Calculated properties

1. β-Ga2O3 in C2/m, defect pair of a Li atom occupying a Ga lattice site and a Ca atom occupying a Ga lattice site, defect charge 0, S = 1/2, Ga positions (4 × O, d_avg = 1.84 Å) and (6 × O, d_avg = 2.00 Å), ~C1 point symmetry: DD-PBE0 on HSE06 geometries net spin on all the Ca atoms 0.00 electrons, net spin on all the Ga atoms 0.00 electrons, net spin on all the Li atoms 0.00 electrons, net spin on all the O atoms 1.00 electrons
2. hexagonal GaN, defect pair of a Fe atom occupying a Ga lattice site and a Ca atom occupying a Ga lattice site, charge q = 0, electron spin 2, symmetry ≈ Cs: PBEsol on HSE06 geometries net spin on all the Ca atoms 0.01 electrons, net spin on all the Fe atoms 3.11 electrons, net spin on all the Ga atoms 0.17 electrons, net spin on all the N atoms 0.71 electrons
3. bixbyite Y2O3, defect pair of a Zr atom occupying an Y lattice site and a Ca atom occupying an Y lattice site, defect charge +1, S = 1/2, Y positions (6 × O, d_avg = 2.28 Å) and (6 × O, d_avg = 2.28 Å), ~C1 point symmetry: r²SCAN on HSE06 geometries net spin on all the Ca atoms 0.00 electrons, net spin on all the O atoms 1.03 electrons, net spin on all the Y atoms -0.03 electrons, net spin on all the Zr atoms 0.00 electrons
4. monoclinic HfO2 in P2_1/c, defect pair of a Ta atom occupying a Hf lattice site and a Ca atom occupying a Hf lattice site, defect charge -2, electron spin 1/2, point symmetry ~C1: PBEsol on HSE06 geometries net spin on all the Ca atoms 0.00 electrons, net spin on all the Hf atoms 0.17 electrons, net spin on all the O atoms 0.30 electrons, net spin on all the Ta atoms 0.53 electrons